Calculated properties

compound	system	theory	remark	lg(r/s⁻¹) per vacant site for reaction from the gas phase at 100 °C and 1 Torr	lg(r/s⁻¹) per vacant site for reaction from the gas phase at 200 °C and 1 Torr	lg(r/s⁻¹) per vacant site for reaction from the gas phase at 300 °C and 1 Torr	lg(r/s⁻¹) per vacant site for reaction from the gas phase at 400 °C and 1 Torr	log10 k for the surface reaction of the adsorbed reactant (k in s⁻¹, 100 °C)	log10 k for the surface reaction of the adsorbed reactant (k in s⁻¹, 200 °C)
α-cristobalite SiO2(101) with 4.9 single silanols per nm²	reaction O-Si(SiCl3)Cl2* + iPrOH → O-Si(SiCl3)Cl(OiPr)* + HCl (co-reactant's ligand exchange; following O-H* + Si2Cl6 → O-Si(SiCl3)Cl2* + HCl; the grafted Si is bonded to one O of the surface; SiCl3 = trichlorosilyl), 1.63 nm² cell	transition-state theory on HSE06-D3(BJ)//r2SCAN+rVV10 with a CCSD(T) cluster correction	r2SCAN+rVV10 missed its lab check on barriers; a higher saddle may lie on the way	0.3	0.0	-0.1	-0.2	2.1	4.1